Simulation summary

| Crystal | Space group | Case | Method | Remark | Result |
|---|---|---|---|---|---|
| CH3CH2CH2 on the Si/Ti-terminated C54 TiSi2(131) surface (a < b < c setting) | - | - | rev-vdW-DF2 | - | net Bader charge on the adsorbate -0.65 e; work function change on adsorption (one adsorbate per 1.11 nm²) -0.48 eV; highest harmonic wavenumber of the adsorbate 3001 cm-1 |
| added nitrogen atom in amorphous TaN | - | mean over cells, without zero-point energy | PBEsol on rescaled r2SCAN geometries | not checked against measurements; exchange with the host's own atoms wasn't searched, and may be easier; for H in metallic glasses such barriers are mostly above the measured ones; a learned potential made the glass | activation energy of permeation (per atom, from N2 gas) 1.30 eV |
| vacant O site in amorphous In–Ga–Zn oxide (In:Ga:Zn = 3:2:1) | - | mean over O sites bonded to 2 In + 1 Ga + 1 Zn | DFT-r2SCAN | a learned potential made the glass; not checked against measurements | energy relative to the average O site (charge +2) -0.12 eV |
| interstitial H in amorphous In-Zn-O with an In/Zn atomic ratio of 1/1 | - | charge +1, as a hydroxyl whose O is bonded to Zn at 1.98 Å, In at 2.15 Å, Zn at 2.20 Å, with the next O 1.69 Å from H | DFT-r2SCAN | a learned potential made the glass; this method's wavenumbers just missed their lab check | harmonic O-H stretch wavenumber 2958 cm-1; O-H bond length 1.004 Å; Bader charge of H 0.63 e |
| aqueous conversion of [In(C5H7O2)(H2O)4]²⁺ (octahedral, singlet, ligand bound by 2 carbonyl O) to [In(C5H7O2)(H2O)5]²⁺ (capped trigonal prismatic, singlet, ligand bound by 2 carbonyl O) | - | balanced by liquid water; ligand, in any protonation state: acetylacetonate | ωB97M-V/SMD//B3LYP-D4 with no outer waters | not checked against measurements; a structure keeps a stray imaginary mode | standard Gibbs energy change at 25 °C 14.2 kJ/mol |
| fluorinated monoclinic ZrO2(-111), with 18.0 F per nm² | - | reaction ZrH2* + 2 F* → Zr vacancy + ZrH2F2(g) at a top Zr atom (originally bonded to already come out onto the surface, 6.4 Å from its site, and has 6 F), in a rebuilt form of the surface, 1.33 nm² cell | ωB97M-V//r2SCAN+rVV10 | not checked against measurements; includes a rearrangement of the surface; the surface has many rebuilt forms, and lower ones may exist; the surface is metastable, as it has a lower form | desorption energy of the etch product 2.98 eV |
| vapor-phase conversion of MoF5 and BH3 into MoHF4 and BH2F by exchange of ligands | - | - | CCSD(T)//ωB97X-D3(BJ) | not checked against measurements; its basis overbinds saddles with such heavy atoms, so the barrier is probably too low | transition-state enthalpy at 298 K (relative to the separated reactants, doublet path, step 2 of 2) -58.8 kJ/mol |
| a-InGaZnO4 | - | O atom (bonded to 1 In, 1 Ga and 1 Zn; to 1 In, 1 Ga and 2 Zn without the defect; 1.64 Å from the defect) at interstitial H (charge +1; as a hydroxyl; nearest metals Zn at 2.3 Å, Zn at 2.4 Å, Zn at 2.5 Å, In at 2.5 Å and In at 2.7 Å) | DFT-r2SCAN | not checked against measurements; a learned potential made the glass; without the cell's charged background, about 0.2 eV higher per unit of positive charge; with the core hole its sign may differ | initial-state O 1s binding-energy shift (relative to its element's mean in the defect-free film) 0.09 eV; initial-state O 1s binding-energy shift (relative to the same atom without the defect) 0.14 eV |
| an interstitial H2 molecule in amorphous In-Ga-Zn oxide (In:Ga:Zn = 10:1:1) | - | mean over sites beside voids | DFT-r2SCAN | a learned potential made the glass; not checked against measurements | lowest single-hop barrier (charge 0, from H2 to one H on metal and a hydroxyl) 0.39 eV; lowest single-hop barrier (charge 0, H2 moves to another place) 1.08 eV |
| bixbyite In2O3 | Ia-3 | Zn on In's site, charge +1, spin 1, on the In site with 6 O at a mean 2.19 Å, about C2 symmetry, nucleus: In with 6 O at 2.14 to 2.21 Å, 2.16 Å from the atom with the most spin, mean of 2 alike | r2SCAN on HSE06 geometries | a lower, rearranged state exists; the isotropic part lacks core polarization | isotropic ¹¹⁵In hyperfine coupling a -68.4 MHz; axial ¹¹⁵In hyperfine coupling b (A∥ = a + 2b) -1.72 MHz |
| clean CoSi2(111) surface with Si–Co–Si trilayer termination | - | O atom (bonded to H, and to Si and Co of the surface) of intact adsorbed OH, coverage 0.91 per nm² | RPBE ΔSCF on r2SCAN+rVV10 geometries | not checked against measurements | core-level O 1s binding-energy shift (relative to O bonded to 2 H in gaseous H2O, after adding the adsorbate-free surface's work function) -2.89 eV |
| Zn(Me-amd) adsorbed on Ni(111) | - | Me-amd: N,N'-dimethylacetamidinate | rev-vdW-DF2 | some starts fell apart, so it may be short-lived | net Bader charge on the adsorbate 0.10 e; work function change on adsorption (one adsorbate per 0.85 nm²) -1.61 eV; highest harmonic wavenumber of the adsorbate 3067 cm-1 |
| dissociation of adsorbed CH3CH(CH3)OH into adsorbed CH3CH(CH2)OH and H on CO-precovered Rh(111) (9.9 CO per nm²) | - | 1.01 nm² cell | RPBE//rev-vdW-DF2 | - | energy of the transition state less that on the clean surface, both relative to the gas 1.28 eV |
| hydroxylated monoclinic HfO2(-111) surface (2.3 terminal OH/nm², 2.3 bridging OH/nm²) | - | O atom (in C12H27HfO3; bonded to C and Hf) of the adsorbed product of the step O-H* + Hf(OtBu)4 → O-Hf(OtBu)3* + tBuOH, coverage 0.76 per nm² | HSE06 ΔSCF on r2SCAN+rVV10 geometries | not checked against measurements; the product may have lower forms | core-level O 1s binding-energy shift (relative to O bonded to C and Hf in gaseous Hf(OtBu)4) -0.08 eV |
| β-carborundum | - | interstitial F (F_i), charge +1, no free-carrier scattering, 1e20 defects/cm³ | HSE06 (partly with r2SCAN force constants) + T-matrix and Boltzmann transport | the same calculation in r2SCAN missed its lab check on dopants that give free carriers; the defect's scattering is probably a little low; from a small supercell, whose images affect the defect strongly; rough, as an atom is too loosely held to be harmonic | mean phonon-defect scattering rate (2 THz) 1.6 ns⁻¹; mean phonon-defect scattering rate (3 THz) 0.89 ns⁻¹; mean phonon-defect scattering rate (4 THz) 2.6 ns⁻¹; mean phonon-defect scattering rate (6 THz) 71 ns⁻¹; mean phonon-defect scattering rate (8 THz) 56 ns⁻¹; mean phonon-defect scattering rate (12 THz) 56 ns⁻¹ |
| Si-terminated tetragonal MoSi2(112) with adsorbed cyclo[CH2CH2CH2CHCHCH] | - | - | rev-vdW-DF2 | this method missed its lab check | formation energy (against CH4(g) and H2(g)) 4.30 eV |
| amorphous Ga-Zn oxide (Ga:Zn = 1:2) | - | O atom (bonded to 1 Ga and 3 Zn at 1.85 to 2.06 Å), defect-free, quenched sample 2 | DFT-r2SCAN | such values missed their lab check; a learned potential made the glass | quadrupole coupling C_Q of ¹⁷O -3.74 MHz; field-gradient asymmetry η 0.85 |
| amorphous In-Ga-O with In:Ga = 1:1 | - | O atom (bonded to 1 In and 2 Ga at 1.83 to 2.27 Å), defect-free, quenched sample 3 | LAK on r2SCAN geometries | such values missed their lab check; a learned potential made the glass | quadrupole coupling C_Q of ¹⁷O 5.10 MHz |
| monoclinic ZrO2(010) between TiN(001) electrodes with 5.5 more O per nm² | - | O vacancy (2.0 Å into the monoclinic ZrO2(010) from the electrode's outer plane; nearest its centre are O at 0.9 Å, Zr at 2.1 Å and Ti at 2.2 Å) in a stack | PBEsol on r2SCAN geometries | atoms' shifts narrowly missed their lab check; one small model of the interface; includes a wider rearrangement of the stack; atoms move off their sites; the defect has rebonded away from its first site | initial-state O 1s binding-energy shift caused by the defect (one atom 0.9 Å from the defect's centre) 0.21 eV; initial-state Zr 3d binding-energy shift caused by the defect (one atom 2.1 Å from the defect's centre) 0.17 eV; initial-state Ti 2p binding-energy shift caused by the defect (one atom 2.2 Å from the defect's centre) -0.45 eV; initial-state O 1s binding-energy shift caused by the defect (one atom 2.4 Å from the defect's centre) -0.33 eV; initial-state O 1s binding-energy shift caused by the defect (one atom 2.5 Å from the defect's centre) -0.07 eV; initial-state N 1s binding-energy shift caused by the defect (one atom 2.6 Å from the defect's centre) 0.06 eV |
| splitting of the Si–Si bond of the SiGe model cluster SiH2(OH)-Si(SiH3)2GeH3 in water with OH⁻ as the etching species | - | 3 further explicit waters, etchant at 1 mol/L, associative path | ωB97M-V/SMD//B3LYP-D4 | this method missed its lab check | Gibbs energy of the reactant complex relative to the separated reactants (25 °C) -13.3 kJ/mol; Gibbs energy of the first transition state relative to the separated reactants (Si-O forms, 25 °C) 42.1 kJ/mol; Gibbs energy of the first intermediate relative to the separated reactants (adduct, 25 °C) -0.2 kJ/mol; Gibbs energy of the second transition state relative to the separated reactants (Si-Si breaks, 25 °C) 0.8 kJ/mol; Gibbs energy of the second intermediate relative to the separated reactants (with the bond broken and a new group on the center, 25 °C) -45.5 kJ/mol; Gibbs energy of the third transition state relative to the separated reactants (H transfer, 25 °C) -20.5 kJ/mol |
| ligand exchange [Hf(OH)4(H2O)2] + C10H16N2O8 → [Hf(C10H12N2O8)(H2O)2] + 4 H2O in water | - | ligand, in any protonation state: ethylenediaminetetraacetate | PBE0-D3(BJ)/SMD//B3LYP-D4 with 12 explicit outer waters | not checked against measurements, and ωB97M-V/SMD's mean absolute error on binding constants is 1.8 log units | log10 of the equilibrium constant at 25 °C 30.7 |
| polar o-Hf0.5Zr0.5O2 with 6.25% of the cations replaced by Ce | - | (001) film at +3% biaxial strain, one quasi-random Hf15Zr15Ce2O64 cell, single domain, axis 1 the long one and 3 along the polarization as counted from fluorite | DFT-PBEsol | not checked against measurements | elastic constant C44 75 GPa; elastic constant C55 44 GPa; elastic constant C66 80 GPa |
| surface reaction MoO2(CH3)F* + H* ⟶ MoO2F* + CH4* on the Mo(110) slab | - | - | rev-vdW-DF2 | this method puts whole depositions too far uphill | reaction energy (each species adsorbed separately) 0.24 eV |
| 5-atom nickel cluster supported on monolayer HfS2 in the 1T phase | - | lowest form found, unreacted with the surface | rev-vdW-DF2 | the same calculation in r2SCAN+rVV10 missed its lab check; rests on an intact structure that is metastable against reacting with the surface | binding energy per atom against isolated adatoms (positive if bound) -0.36 eV; energy to detach one atom as an isolated adatom -0.33 eV; energy per atom relative to the bulk metal 0.79 eV; energy to split into adsorbed clusters of 3 and 2 atoms -0.05 eV |